Calculated properties

Task: estimate the DFT-r2SCAN result for diffusion of the pair of substitutional S and a vacancy on Si sites along the (211) twin boundary in C11b WSi2 (remark: not checked against measurements).
Answer: ΔE<sub>seg</sub> (reference: same defect in bulk WSi<sub>2</sub>, negative = segregation favored) -1.47 eV